DFT results

1. NiRu4Al5 [P4/mmm]: r2SCAN meta-GGA ρ × λ (worst axis) 15.7 ×10⁻¹⁶ Ω m²